Computed values

crystal; symmetry; theory; formation energy [eV/atom]; experiment
defect chalcopyrite HgAl2Se4; -; DFT (PBE); -0.7; -
monoclinic RbCr3As3; No. 11; r²SCAN+rVV10; -0.3; -
cubic ZnCl2; No. 205; r2SCAN meta-GGA; -1.2; ZnCl2 (tetragonal): formation enthalpy -415.1 kJ/mol (298 K)
hexagonal KBaSb; No. 194; BEEF-vdW; -0.8; -